DFT results

A surface Mo atom (bonded to 10 Mo, and to 2 C and Co of the adsorbate; 0.2 Å above the adsorbate-free surface's top heavy atom) beside intact adsorbed CoCp2 on adsorbate-free Mo(110) (surface coverage 0.89 nm⁻²) was studied in RPBE ΔSCF on r2SCAN+rVV10 geometries (remark: its lab check passed, but had no case like this; partly dissociated, with a bond stretched by over 18%), where its Fermi-referenced Mo 3d5/2 XPS binding energy calibrated to a single measured peak equals 227.81 eV and its ΔBE(Mo 3d5/2) vs. the substrate peak equals -0.09 eV.